Computed values

According to DFT-r2SCAN, monoclinic Cs3AlP2 (P21/c) has a r2SCAN band gap without spin-orbit coupling of 1.48 eV.
At the DFT-r2SCAN level, ZnHf4N3 (P63/mmc) shows an imaginary part of the interband dielectric function at 3 eV of 7.2 and an imaginary part of the interband dielectric function at 5 eV of 4.2.